Relaxed structures from a DFT study of Ni on Si's site at the perfect screw dislocation in Si (Fd-3m)

They can include metastable forms and reference structures, such as a clean host or a free molecule. Learned potentials proposed many of the starting structures, and made any amorphous part.

The defect in the dipole's cell (NiSi575), relaxed in r2SCAN:
576
Lattice="20.3435 -18.8596 1.9249 19.8426 18.8596 -1.9245 0 0 15.3992" pbc="T T T"
Si 28.893 9.822 -0.967
Si 13.281 8.971 -0.681
Si 26.658 9.084 -0.749
Si 13.28 6.614 -0.619
Si 24.411 13.007 -0.581
Si 17.768 5.876 -0.458
Si 24.45 5.93 -0.549
Si 19.988 6.679 -0.452
Si 19.976 9.036 -0.496
Si 15.503 9.774 -0.55
Si 22.199 9.836 -0.542
Si 15.498 12.133 -0.517
Si 22.189 12.196 -0.489
Si 17.719 12.932 -0.446
Si 17.801 3.522 -0.314
Si 17.695 15.288 -0.316
Si 19.908 16.1 -0.296
Si 15.745 0.367 -0.016
Si 22.395 0.42 0.005
Si 39.05 0.384 0.008
Si 19.844 18.453 -0.049
Si 13.578 -0.448 0.057
Si 5.593 0.441 0.081
Si 28.793 0.572 0.143
Si 24.651 -3.488 0.423
Si 13.507 -2.807 0.366
Si 5.485 2.786 0.36
Si 34.528 3.476 0.371
Si 32.311 2.653 0.479
Si 11.321 -3.697 0.645
Si 26.857 -2.641 0.561
Si 7.717 3.511 0.613
Si 11.308 -6.016 0.716
Si 7.709 5.887 0.712
Si 30.028 6.691 0.825
Si 29.111 -6.608 0.893
Si 30.029 9.044 0.909
Si 29.126 -8.992 0.95
Si 9.056 -6.68 1.037
Si 9.917 9.03 0.984
Si 27.779 6.04 1.143
Si 9.922 6.662 1.059
Si 31.344 -5.882 1.198
Si 27.777 3.731 1.196
Si 12.155 9.77 1.198
Si 25.548 9.847 1.229
Si 31.325 -3.506 1.291
Si 25.545 12.212 1.294
Si 6.762 -2.664 1.377
Si 12.207 2.682 1.357
Si 14.411 5.848 1.352
Si 16.635 6.646 1.441
Si 23.336 6.691 1.397
Si 16.625 9.003 1.391
Si 23.324 9.052 1.366
Si 18.848 9.804 1.429
Si 14.371 12.917 1.395
Si 4.543 -3.488 1.496
Si 33.561 -2.792 1.534
Si 25.61 2.818 1.487
Si 14.43 3.489 1.498
Si 21.112 5.898 1.479
Si 18.836 12.16 1.473
Si 21.056 12.962 1.46
Si 10.29 -0.546 1.607
Si 18.93 2.735 1.644
Si 21.144 3.541 1.618
Si 21.026 15.318 1.601
Si 33.432 -0.448 1.807
Si 2.192 0.414 1.904
Si 12.409 0.358 1.89
Si 19.011 0.385 1.919
Si 35.67 0.359 1.908
Si 25.774 0.499 1.936
Si 16.799 -0.428 1.964
Si 6.676 -0.339 2.027
Si 23.535 -0.347 2.008
Si 19.154 -16.123 2.175
Si 21.366 -15.306 2.2
Si 21.313 -3.519 2.234
Si 16.838 -2.78 2.196
Si 21.346 -12.95 2.334
Si 19.098 -6.689 2.348
Si 14.624 -3.583 2.296
Si 23.536 -2.701 2.305
Si 35.647 2.704 2.252
Si 4.359 3.575 2.286
Si 16.883 -12.215 2.368
Si 23.565 -12.144 2.414
Si 16.878 -9.855 2.423
Si 19.101 -9.049 2.386
Si 14.635 -5.937 2.422
Si 21.319 -5.879 2.365
Si 14.66 -13.021 2.452
Si 23.564 -9.785 2.451
Si 25.78 -6.614 2.539
Si 10.155 -2.771 2.513
Si 31.16 3.479 2.518
Si 12.42 -9.08 2.616
Si 25.783 -8.973 2.595
Si 12.42 -6.733 2.628
Si 28.641 0.587 2.607
Si 27.957 -3.327 2.68
Si 8.814 2.87 2.66
Si 31.149 5.845 2.673
Si 27.978 -5.762 2.76
Si 8.711 0.563 2.934
Si 28.894 9.829 2.891
Si 7.934 -5.867 3.03
Si 28.912 2.858 3.024
Si 32.496 -6.737 3.116
Si 11.057 5.856 3.051
Si 26.668 6.711 3.138
Si 26.664 9.07 3.133
Si 7.946 -3.497 3.152
Si 30.213 -2.747 3.237
Si 11.062 3.488 3.188
Si 13.283 6.639 3.235
Si 13.273 9.003 3.171
Si 24.455 5.902 3.317
Si 15.501 9.783 3.299
Si 22.196 9.828 3.305
Si 15.491 12.14 3.33
Si 24.408 12.996 3.258
Si 34.698 -3.585 3.445
Si 24.488 3.536 3.433
Si 17.761 5.868 3.389
Si 19.983 6.672 3.393
Si 19.972 9.029 3.352
Si 22.188 12.188 3.358
Si 17.712 12.94 3.404
Si 36.913 -2.785 3.547
Si 3.392 -2.72 3.479
Si 15.571 2.7 3.48
Si 17.789 3.511 3.528
Si 17.686 15.297 3.535
Si 22.266 2.756 3.562
Si 19.9 16.105 3.559
Ni 26.913 -0.44 3.697
Si 3.239 -0.379 3.818
Si 36.857 -0.431 3.775
Si 15.617 0.358 3.837
Si 32.375 0.365 3.828
Si 39.068 0.381 3.829
Si 19.825 18.456 3.822
Si 13.389 -0.456 3.937
Si 20.135 -0.405 3.866
Si 5.405 0.436 3.899
Si 22.337 0.406 3.85
Si 22.492 -16.095 4.099
Si 18.024 -15.347 4.132
Si 17.956 -3.568 4.135
Si 20.169 -2.756 4.121
Si 30.196 -0.52 4.104
Si 13.492 -2.8 4.213
Si 5.472 2.795 4.212
Si 34.505 3.483 4.236
Si 18.003 -12.99 4.273
Si 24.686 -12.93 4.341
Si 20.224 -12.182 4.268
Si 20.217 -9.824 4.313
Si 15.755 -6.725 4.335
Si 22.432 -6.661 4.319
Si 17.974 -5.923 4.265
Si 24.642 -3.5 4.298
Si 13.537 -12.243 4.422
Si 15.756 -9.083 4.364
Si 22.439 -9.02 4.362
Si 24.655 -5.861 4.43
Si 32.276 2.686 4.373
Si 26.909 -12.147 4.515
Si 13.537 -9.888 4.494
Si 26.907 -9.791 4.533
Si 11.259 -3.523 4.46
Si 7.658 3.687 4.5
Si 11.266 -5.898 4.553
Si 26.798 -2.56 4.577
Si 7.669 6.006 4.577
Si 29.127 -6.658 4.711
Si 30.013 6.635 4.668
Si 29.131 -9.025 4.776
Si 9.924 9.036 4.832
Si 30.015 9.003 4.752
Si 9.05 -6.667 4.897
Si 9.92 6.675 4.902
Si 31.384 -6.008 5.025
Si 27.801 5.846 5.004
Si 31.39 -3.688 5.092
Si 27.816 3.457 5.081
Si 12.155 9.782 5.073
Si 25.532 9.868 5.076
Si 25.53 12.223 5.147
Si 6.771 -2.696 5.197
Si 12.216 2.653 5.234
Si 14.409 5.835 5.198
Si 23.326 6.688 5.24
Si 16.625 9.001 5.238
Si 23.318 9.05 5.214
Si 4.55 -3.505 5.334
Si 25.635 2.593 5.289
Si 21.104 5.898 5.327
Si 16.633 6.641 5.29
Si 18.849 9.803 5.276
Si 18.84 12.161 5.317
Si 14.374 12.918 5.251
Si 21.062 12.966 5.306
Si 33.576 -2.808 5.373
Si 14.437 3.472 5.35
Si 21.036 15.324 5.445
Si 8.692 0.533 5.457
Si 18.917 2.733 5.486
Si 21.131 3.542 5.458
Si 25.758 0.154 5.554
Si 6.572 -0.372 5.733
Si 33.593 -0.446 5.651
Si 18.989 0.381 5.735
Si 35.778 0.36 5.742
Si 16.793 -0.434 5.764
Si 23.472 -0.421 5.787
Si 2.19 0.413 5.802
Si 12.306 0.327 5.882
Si 19.159 -16.128 6.018
Si 21.372 -15.318 6.045
Si 16.827 -2.785 6.035
Si 14.615 -3.593 6.14
Si 21.264 -3.554 6.087
Si 35.663 2.7 6.092
Si 4.355 3.572 6.142
Si 21.349 -12.962 6.181
Si 16.875 -12.218 6.221
Si 19.091 -9.059 6.239
Si 19.081 -6.705 6.202
Si 21.298 -5.905 6.22
Si 23.472 -2.755 6.156
Si 14.652 -13.019 6.314
Si 23.568 -12.16 6.264
Si 16.87 -9.861 6.275
Si 23.559 -9.804 6.301
Si 14.629 -5.949 6.263
Si 12.403 -9.095 6.438
Si 25.786 -9.027 6.44
Si 12.405 -6.735 6.429
Si 25.778 -6.668 6.388
Si 8.823 2.756 6.367
Si 31.112 3.479 6.419
Si 27.993 -3.536 6.479
Si 10.164 -2.88 6.506
Si 31.13 5.847 6.54
Si 28.001 -5.894 6.59
Si 30.316 -0.578 6.654
Si 28.888 9.806 6.731
Si 10.271 -0.575 6.786
Si 7.917 -5.863 6.889
Si 30.241 -2.884 6.94
Si 11.041 5.852 6.894
Si 26.658 6.699 6.928
Si 26.656 9.055 6.948
Si 32.494 -6.722 7.008
Si 7.915 -3.497 7.031
Si 28.906 2.739 7.05
Si 11.032 3.482 7.011
Si 13.281 8.969 7.015
Si 24.462 5.85 7.122
Si 13.28 6.613 7.079
Si 15.502 9.774 7.149
Si 24.41 13.007 7.118
Si 24.491 3.464 7.223
Si 17.766 5.875 7.24
Si 19.986 6.678 7.244
Si 19.974 9.035 7.203
Si 22.198 9.834 7.153
Si 15.498 12.133 7.179
Si 22.188 12.196 7.209
Si 34.698 -3.587 7.296
Si 3.411 -2.722 7.32
Si 15.585 2.707 7.338
Si 17.718 12.933 7.252
Si 36.91 -2.783 7.405
Si 22.255 2.738 7.39
Si 17.797 3.52 7.38
Si 17.695 15.288 7.38
Si 19.907 16.102 7.402
Si 32.364 0.322 7.546
Si 19.839 18.455 7.642
Si 3.368 -0.378 7.675
Si 20.087 -0.414 7.696
Si 26.645 -0.428 7.713
Si 36.846 -0.432 7.656
Si 15.742 0.365 7.677
Si 22.298 0.389 7.653
Si 39.043 0.383 7.694
Si 13.575 -0.449 7.754
Si 5.594 0.44 7.78
Si 22.486 -16.094 7.959
Si 18.032 -15.344 7.975
Si 17.934 -3.569 7.986
Si 20.144 -2.762 7.972
Si 28.749 0.522 7.984
Si 18.006 -12.99 8.119
Si 20.225 -12.185 8.114
Si 17.959 -5.925 8.116
Si 24.639 -3.522 8.131
Si 13.504 -2.809 8.064
Si 5.486 2.785 8.06
Si 34.519 3.468 8.076
Si 24.687 -12.933 8.201
Si 20.216 -9.83 8.162
Si 15.746 -9.085 8.215
Si 22.437 -9.028 8.21
Si 15.74 -6.727 8.187
Si 22.429 -6.673 8.167
Si 32.299 2.647 8.192
Si 13.519 -12.233 8.278
Si 13.519 -9.869 8.343
Si 24.651 -5.877 8.27
Si 11.319 -3.702 8.344
Si 26.865 -2.725 8.313
Si 7.718 3.508 8.314
Si 26.903 -12.134 8.415
Si 26.906 -9.784 8.414
Si 11.305 -6.023 8.415
Si 7.71 5.883 8.414
Si 30.013 6.669 8.53
Si 29.143 -9.043 8.639
Si 29.143 -6.683 8.573
Si 30.02 9.028 8.61
Si 9.053 -6.693 8.736
Si 9.924 9.016 8.691
Si 27.763 5.996 8.848
Si 9.925 6.653 8.763
Si 31.356 -5.902 8.892
Si 27.749 3.676 8.914
Si 12.16 9.762 8.899
Si 25.547 9.84 8.919
Si 31.349 -3.528 8.979
Si 23.327 9.034 9.047
Si 25.544 12.207 8.989
Si 6.762 -2.664 9.076
Si 12.208 2.685 9.06
Si 14.411 5.848 9.052
Si 16.635 6.645 9.141
Si 23.341 6.665 9.064
Si 16.624 9.003 9.091
Si 18.847 9.803 9.129
Si 14.377 12.914 9.095
Si 4.542 -3.488 9.196
Si 33.579 -2.801 9.227
Si 25.572 2.767 9.201
Si 14.432 3.489 9.2
Si 21.112 5.89 9.17
Si 18.834 12.16 9.172
Si 21.054 12.963 9.158
Si 10.293 -0.546 9.31
Si 18.925 2.731 9.336
Si 21.14 3.534 9.303
Si 21.024 15.319 9.3
Si 33.469 -0.456 9.486
Si 25.497 0.414 9.54
Si 23.334 -0.395 9.643
Si 2.189 0.415 9.6
Si 12.414 0.36 9.593
Si 18.992 0.381 9.613
Si 35.694 0.359 9.594
Si 16.786 -0.431 9.662
Si 6.675 -0.339 9.728
Si 19.152 -16.125 9.871
Si 21.364 -15.309 9.898
Si 21.273 -3.546 9.928
Si 16.828 -2.784 9.898
Si 35.654 2.703 9.95
Si 21.344 -12.954 10.033
Si 19.083 -6.704 10.047
Si 14.617 -3.587 9.997
Si 23.484 -2.735 9.985
Si 4.359 3.574 9.986
Si 16.877 -12.223 10.068
Si 23.562 -12.152 10.114
Si 16.87 -9.864 10.123
Si 19.092 -9.06 10.086
Si 14.629 -5.943 10.123
Si 21.3 -5.9 10.065
Si 14.653 -13.028 10.153
Si 23.561 -9.795 10.151
Si 25.786 -6.636 10.239
Si 10.157 -2.773 10.213
Si 31.154 3.485 10.234
Si 12.411 -9.09 10.316
Si 25.781 -8.99 10.294
Si 12.414 -6.742 10.328
Si 28.041 -3.514 10.333
Si 28.024 -5.877 10.437
Si 8.815 2.87 10.361
Si 31.152 5.849 10.379
Si 28.799 0.559 10.496
Si 8.712 0.563 10.634
Si 28.893 9.832 10.588
Si 7.934 -5.87 10.727
Si 32.505 -6.747 10.816
Si 28.908 2.868 10.753
Si 11.056 5.86 10.76
Si 26.661 6.721 10.829
Si 26.662 9.077 10.827
Si 7.946 -3.5 10.85
Si 30.253 -2.782 10.928
Si 11.062 3.49 10.894
Si 13.284 6.639 10.938
Si 13.274 9.002 10.876
Si 24.443 5.924 11.005
Si 19.974 9.025 11.048
Si 15.502 9.783 11.002
Si 22.199 9.819 10.992
Si 15.49 12.14 11.035
Si 22.189 12.182 11.05
Si 24.408 12.995 10.953
Si 34.708 -3.59 11.145
Si 24.457 3.571 11.119
Si 17.764 5.866 11.088
Si 19.987 6.667 11.09
Si 17.712 12.94 11.107
Si 36.921 -2.786 11.247
Si 3.39 -2.719 11.178
Si 15.576 2.7 11.182
Si 17.795 3.509 11.229
Si 17.685 15.297 11.239
Si 22.249 2.762 11.257
Si 19.899 16.104 11.261
Si 26.772 -0.349 11.407
Si 3.235 -0.378 11.516
Si 36.872 -0.432 11.469
Si 15.628 0.359 11.547
Si 22.286 0.415 11.547
Si 32.506 0.361 11.533
Si 39.078 0.383 11.526
Si 19.823 18.456 11.526
Si 13.397 -0.454 11.642
Si 20.102 -0.404 11.571
Si 5.403 0.437 11.599
Si 22.492 -16.095 11.797
Si 18.029 -15.346 11.83
Si 17.952 -3.569 11.838
Si 20.162 -2.755 11.822
Si 30.393 -0.552 11.801
Si 13.494 -2.799 11.917
Si 5.471 2.796 11.912
Si 34.523 3.491 11.936
Si 18.005 -12.989 11.972
Si 24.685 -12.932 12.041
Si 20.225 -12.181 11.968
Si 20.218 -9.823 12.013
Si 15.753 -6.725 12.035
Si 22.436 -6.659 12.014
Si 17.971 -5.923 11.965
Si 24.637 -3.489 11.969
Si 13.539 -12.24 12.124
Si 15.756 -9.082 12.064
Si 22.441 -9.018 12.06
Si 24.658 -5.852 12.117
Si 26.854 -2.664 12.096
Si 32.303 2.686 12.065
Si 26.908 -12.15 12.217
Si 13.538 -9.887 12.195
Si 26.908 -9.795 12.236
Si 11.261 -3.522 12.161
Si 7.657 3.687 12.2
Si 11.267 -5.897 12.253
Si 7.668 6.007 12.28
Si 29.144 -6.685 12.425
Si 30.023 6.661 12.368
Si 29.136 -9.041 12.486
Si 30.022 9.023 12.452
Si 9.051 -6.665 12.595
Si 9.916 6.684 12.613
Si 9.917 9.049 12.552
Si 31.397 -6.021 12.728
Si 27.805 5.903 12.705
Si 31.41 -3.702 12.8
Si 27.809 3.535 12.781
Si 12.154 9.785 12.78
Si 25.531 9.876 12.772
Si 25.53 12.228 12.844
Si 6.771 -2.697 12.895
Si 12.219 2.654 12.935
Si 14.412 5.835 12.9
Si 23.322 6.706 12.938
Si 16.627 9 12.939
Si 23.316 9.062 12.911
Si 4.549 -3.506 13.031
Si 25.585 2.794 13.042
Si 21.106 5.901 13.029
Si 16.637 6.64 12.991
Si 18.852 9.801 12.975
Si 18.841 12.159 13.018
Si 14.372 12.919 12.959
Si 21.065 12.961 13.003
Si 33.594 -2.81 13.076
Si 14.441 3.472 13.052
Si 21.037 15.321 13.144
Si 8.691 0.533 13.156
Si 18.924 2.735 13.192
Si 21.136 3.546 13.167
Si 25.677 0.454 13.328
Si 33.668 -0.45 13.369
Si 6.57 -0.372 13.431
Si 16.811 -0.429 13.482
Si 23.468 -0.369 13.471
Si 2.189 0.414 13.503
Si 19.012 0.387 13.466
Si 35.831 0.363 13.454
Si 12.308 0.328 13.584
Si 19.164 -16.126 13.717
Si 21.375 -15.314 13.745
Si 16.836 -2.78 13.741
Si 14.622 -3.587 13.842
Si 21.294 -3.527 13.781
Si 23.508 -2.711 13.837
Si 35.677 2.704 13.791
Si 4.356 3.576 13.843
Si 21.352 -12.958 13.881
Si 16.885 -12.209 13.92
Si 19.1 -9.048 13.938
Si 19.094 -6.691 13.9
Si 21.313 -5.883 13.915
Si 14.664 -13.011 14.013
Si 23.571 -12.153 13.963
Si 16.879 -9.851 13.975
Si 23.564 -9.796 14
Si 14.635 -5.942 13.964
Si 12.41 -9.083 14.137
Si 25.79 -9.01 14.137
Si 12.411 -6.726 14.13
Si 25.784 -6.647 14.08
Si 28.001 -3.485 14.142
Si 8.823 2.756 14.066
Si 31.136 3.501 14.101
Si 10.165 -2.879 14.206
Si 31.145 5.867 14.233
Si 28.004 -5.851 14.272
Si 30.381 -0.573 14.299
Si 10.271 -0.574 14.484
Si 7.917 -5.86 14.587
Si 30.251 -2.872 14.633
Si 11.041 5.852 14.596
Si 26.658 6.74 14.633
Si 32.491 -6.72 14.721
Si 7.916 -3.495 14.73
Si 28.923 2.802 14.713
Si 11.031 3.483 14.712
Si 34.695 -3.586 15.009
Si 3.412 -2.723 15.019
Si 15.589 2.708 15.04
Si 24.473 3.578 14.968
Si 36.908 -2.783 15.112
Si 22.268 2.764 15.109
Si 32.398 0.328 15.234
Si 3.367 -0.378 15.376
Si 20.157 -0.393 15.428
Si 36.856 -0.433 15.38
Si 26.671 -0.33 15.359
Si 22.487 -16.092 15.66
Si 18.043 -15.337 15.676
Si 17.96 -3.554 15.687
Si 20.178 -2.745 15.676
Si 18.014 -12.982 15.819
Si 20.232 -12.176 15.814
Si 17.974 -5.912 15.815
Si 24.688 -12.927 15.901
Si 20.224 -9.82 15.861
Si 15.757 -9.073 15.914
Si 22.444 -9.013 15.908
Si 15.753 -6.716 15.887
Si 22.44 -6.655 15.863
Si 13.532 -12.219 15.975
Si 13.529 -9.855 16.042
Si 24.66 -5.849 15.962
Si 26.903 -12.123 16.115
Si 26.904 -9.77 16.113
